Simulation summary

Task: estimate the LAK on r2SCAN geometries result for an O atom (neighbours Ga at 1.92 Å (which has 4 O), In at 2.16 Å (4 O), In at 2.37 Å (6 O), Zn at 2.37 Å (4 O); 2.19 Å from the defect) at an O vacancy (charge +2; the missing O was bonded to 1 In and 2 Ga; nearest metals Ga at 1.9 Å, Ga at 2.0 Å, In at 2.6 Å, In at 3.0 Å and Zn at 3.5 Å) in low-density amorphous InGaZnO4 (5.24 g/cm³) (remark: such values missed their lab check; a learned potential made the glass).
Answer: electric quadrupole coupling constant C_Q of the O-17 nucleus -3.78 MHz and asymmetry ηQ of the quadrupole coupling tensor 0.46

Q: What does HSE06 on r2SCAN geometries give for an O atom (bonded to 2 In, 1 Ga and 1 Zn; 3.44 Å from the defect) at interstitial H (charge +1; as a hydroxyl; nearest metals In at 2.6 Å, In at 2.7 Å, Zn at 2.9 Å, In at 3.2 Å and In at 3.3 Å) in amorphous indium gallium zinc oxide with an atomic ratio of In:Ga:Zn = 4:2:3 (remark: such values missed their lab check; a learned potential made the glass; the sign means little, as η is near 1)?
A: The electric quadrupole coupling constant C_Q of the O-17 nucleus is -2.08 MHz.

Q: What does LAK on r2SCAN geometries give for an O atom (bonded to 3 Zn; to 4 Zn without the defect; 3.18 Å from the defect) at an O vacancy (charge +2; the missing O was bonded to 2 Ga and 2 Zn; nearest metals Zn at 1.6 Å, Zn at 2.1 Å, Ga at 2.4 Å, Ga at 2.9 Å and Zn at 3.1 Å) in non-crystalline Ga-Zn oxide of metal composition Ga:Zn = 1:2 (remark: such values missed their lab check; a learned potential made the glass; includes a lasting rearrangement of the glass)?
A: The electric quadrupole coupling constant C_Q of the O-17 nucleus is 4.68 MHz.

Task: estimate the r2SCAN with semicore states result for an O atom (bonded to 2 Ga and 1 Zn at 1.82 to 2.01 Å) in amorphous In-Ga-Zn oxide (In:Ga:Zn = 5:1:3) (defect-free, quenched sample 3) (remark: such values missed their lab check; a learned potential made the glass).
Answer: electric quadrupole coupling constant C_Q of the O-17 nucleus 4.43 MHz

Task: estimate the r2SCAN result for an O atom (bonded to 3 In and 1 Zn; 3.32 Å from the defect) at an O vacancy holding one H (charge -1; as H on metal; the missing O was bonded to 2 In and 1 Zn; nearest metals In at 1.9 Å, Zn at 2.1 Å, In at 2.2 Å, In at 3.2 Å and Zn at 3.6 Å) in amorphous In-Zn oxide (In:Zn = 1:1) (remark: such values missed their lab check; a learned potential made the glass; the structure isn't a minimum in HSE06; it may ionize in a larger cell; metals trap two of the electrons, and in HSE06 such forms are almost never as stable as charge +1).
Answer: electric quadrupole coupling constant C_Q of the O-17 nucleus -2.71 MHz and asymmetry ηQ of the quadrupole coupling tensor 0.52

Q: What does HSE06 on r2SCAN geometries give for an O atom (bonded to 4 In; 3.20 Å from the defect) at an O vacancy (charge +2; the missing O was bonded to 4 In; nearest metals In at 2.2 Å, In at 2.5 Å, In at 2.9 Å, In at 3.0 Å and In at 3.6 Å) in amorphous In2O3 (remark: such values missed their lab check; a learned potential made the glass)?
A: The electric quadrupole coupling constant C_Q of the O-17 nucleus is 2.99 MHz.

Q: What does r2SCAN give for an O atom (bonded to 3 In and 1 Zn; 3.23 Å from the defect) at an O vacancy holding one H (charge -1; as H on metal; the missing O was bonded to 2 In and 2 Zn; nearest metals Zn at 1.9 Å, In at 2.1 Å, In at 2.1 Å, Zn at 2.5 Å and In at 3.2 Å) in amorphous In-Ga-Zn oxide (In:Ga:Zn = 5:1:6) (remark: such values missed their lab check; a learned potential made the glass; it may ionize in a larger cell; metals trap two of the electrons, and in HSE06 such forms are almost never as stable as charge +1)?
A: The electric quadrupole coupling constant C_Q of the O-17 nucleus is -2.34 MHz and the asymmetry ηQ of the quadrupole coupling tensor is 0.60.